## Pt3Si (space group C2/m, monoclinic), ε_biax = -1.5% in the (001) plane
r²SCAN results
longest center-to-vertex distance in the Pt coordination polyhedron: 3.164 Å
strain perpendicular to the (001) plane: 2.062 %

## Co3PtCu4 (space group P2/m, monoclinic), ε_biax = -1.6% in the (001) plane
r²SCAN results
longest center-to-vertex distance in the Pt coordination polyhedron: 2.600 Å
strain perpendicular to the (001) plane: 2.538 %

## CrPt4 (space group P-1, triclinic)
GGA-PBEsol results
longest center-to-vertex distance in the Pt coordination polyhedron: 2.793 Å

## Ir7Pt (space group Fmm2, orthorhombic), -3% uniaxial deformation along [001]
r²SCAN results
longest center-to-vertex distance in the Pt coordination polyhedron: 2.775 Å
mean ε_trans: 0.889 %

## Mn3Co2PtNi2 (space group Fmm2), +1.2% biaxial strain in the (001) plane
GGA-PBEsol results
remark: doubtful
longest center-to-vertex distance in the Pt coordination polyhedron: 2.564 Å
strain perpendicular to the (001) plane: -1.151 %

## B19 TiPt (space group Pmma, orthorhombic), +3% uniaxial deformation along [010]
r²SCAN results
longest center-to-vertex distance in the Pt coordination polyhedron: 2.920 Å
mean ε_trans: -0.726 %

## Zr2Pt2Te3Se5 (space group Pm, monoclinic), -0.8% uniaxial deformation along [010]
r2SCAN+rVV10 results
longest center-to-vertex distance in the Pt coordination polyhedron: 2.634 Å
mean ε_trans: 0.258 %

## W6CoPtNi4 (space group Amm2, orthorhombic), ε_biax = -4.5% in the (100) plane
r²SCAN results
longest center-to-vertex distance in the Pt coordination polyhedron: 2.755 Å
strain perpendicular to the (100) plane: 3.601 %